Compound & Space group & System & Method & Formation energy [eV] \\
\hline
perovskite-type rubidium niobate & Amm2, #38 & neutral O monovacancy (next to 1 Nb), supercell size: 30 atoms, reference: pure elements & PBEsol & 4.7 \\